| compound | symmetry | method | result |
|---|---|---|---|
| Zn2SnSiP4 | I-4, no. 82 | PET-MAD-S 1.6 (machine-learned potential) | mean atomic volume 20.7 Å3/atom |
| ZrV3C4 | Pmm2, no. 25 | r2SCAN+rVV10 | DOS within ~0.2 eV of E_F 0.498 states/eV per atom |
| Gd3Na2InS6 | C2/m, no. 12 | r2SCAN meta-GGA | formation enthalpy -1.92 eV/atom |
| Zn2Ga2Sn | P-3m1, no. 164 | PET-OMat-S (machine-learned potential) | formation enthalpy 0.09 eV/atom |